DFT results

- Co$_2$SnY (Fm$\bar{3}$m): r2SCAN formation energy per atom -0.2 eV/atom
- anti-B-sesquioxide-type Mg3N2 (C2/m): PET-MAD-S 1.6 (machine-learned potential) formation energy per atom -0.9 eV/atom; vs experiment: Mg3N2 (cubic, Ia-3): formation enthalpy = -461.5 kJ/mol (298 K)
- Ag$_4$I$_5$Li (R$\bar{3}$m): r2SCAN formation energy per atom -0.6 eV/atom
- KNa3C4N4 (Fmm2): vdW-DF3-opt1 formation energy per atom -0.3 eV/atom
- Cu$_2$NSr$_4$ (I4/mmm): PET-OMat-S (machine-learned potential) formation energy per atom -0.2 eV/atom
- BrCl$_3$CsLi$_2$Rb (Cm): PBEsol formation energy per atom -1.9 eV/atom
- AgLuSSe (R$\bar{3}$m): r²SCAN+SOC formation energy per atom -1.4 eV/atom
- BrCs$_2$IO$_8$ (I$\bar{4}$m2): PBEsol formation energy per atom -0.6 eV/atom
- CsHg$_2$InSe$_4$ (I222): LDA formation energy per atom -0.6 eV/atom
- Ag$_2$BiGaO$_4$ (P$\bar{3}$m1): MACE-MPA-0 (machine-learned potential) formation energy per atom -1.0 eV/atom
- In4NP2As (Cm): r2SCAN formation energy per atom -0.2 eV/atom
- Hf$_2$N$_3$Y (P$\bar{3}$m1): PBEsol (remark: doubtful: two programs disagree under PBEsol) formation energy per atom -1.9 eV/atom
- BiInO$_4$ (P2/c): HSE06 formation energy per atom -1.1 eV/atom
- Ag$_2$CaGa$_2$Sr (P$\bar{3}$m1): optPBE-vdW formation energy per atom -0.4 eV/atom
- C$_2$HfN$_2$V$_3$ (P3m1): HSE06 (remark: doubtful: it includes the strain energy of another functional's geometry) formation energy per atom -0.6 eV/atom
- CaNNi (P4$_2$/mmc): SOGGA formation energy per atom -0.7 eV/atom
- MgN$_2$Sc$_2$Y$_4$Zn (I4/mmm): HSE06 formation energy per atom -0.9 eV/atom
- CaO$_2$PbS (P4mm): HSE06 (remark: doubtful: it includes the strain energy of another functional's geometry) formation energy per atom -1.5 eV/atom
- Ag2MnSiS3Se (Cm): PBEsol formation energy per atom -0.4 eV/atom
- HfMg$_2$O$_4$ (C2/m): LDA formation energy per atom -3.3 eV/atom
- LiOPSr$_2$ (P4/mmm): WC (remark: doubtful: it includes the strain energy of another functional's geometry) formation energy per atom -1.7 eV/atom
- Br$_3$Cl$_2$IY$_2$ (P1): rVV10 formation energy per atom -2.2 eV/atom
- GeMg$_2$Sc (P4/mmm): PBEsol formation energy per atom -0.4 eV/atom
- AgAuBa$_2$ (P3m1): HSE06 (remark: doubtful: it includes the strain energy of another functional's geometry) formation energy per atom -0.3 eV/atom
- cubic double perovskite Ba$_2$O$_6$ScTa: HSE06 (remark: doubtful: it includes the strain energy of another functional's geometry) formation energy per atom -3.4 eV/atom
- BeS$_2$TeZn$_2$ (Imm2): LDA (remark: doubtful: it includes the strain energy of another functional's geometry) formation energy per atom -0.7 eV/atom
- BaSiSnZn$_2$ (I4mm): optPBE-vdW formation energy per atom -0.3 eV/atom
- CuLa$_2$O$_2$ (I4/mmm): LDA formation energy per atom -2.4 eV/atom
- AgMgSc$_4$ (P4/mmm): r²SCAN+SOC formation energy per atom -0.1 eV/atom
- CuGaMg$_2$S$_4$ (I$\bar{4}$2m): LDA formation energy per atom -1.1 eV/atom
- AgZnZr$_4$ (P4/mmm): r2SCAN formation energy per atom -0.2 eV/atom
- HgLi$_2$Se$_4$Si (I$\bar{4}$): OFR2 formation energy per atom -0.8 eV/atom